otherwise H-terminated Si(110), reaction BH3(g) → BH2* + H* (dissociative adsorption) at two bonded surface atoms (bare Si and bare Si), 1.25 nm² slab cell / r2SCAN+rVV10 (remark: this method missed its lab check on barriers; a higher saddle may lie on the way; the saddle covers only a later part of the step; the saddle covers only part of the step) / reverse reaction barrier: 0.30 eV